We ran the Bethe-Salpeter equation (on r²SCAN's bands) on BaB₃N₃F₂ [P3̄] and found that its Bethe-Salpeter binding energy E_b of the first singlet exciton is 1.168 eV, its first bright exciton energy above S_1 is 28 meV, its splitting between the lowest singlet and the first non-dark singlet is 28 meV, its total oscillator strength per unit volume of the lowest-energy bright exciton is 12.61 per nm³, its lowest bright exciton oscillator strength for optimally polarised light is 18.9 per nm³ and its singlet–triplet exchange splitting of the lowest exciton is 117.2 meV.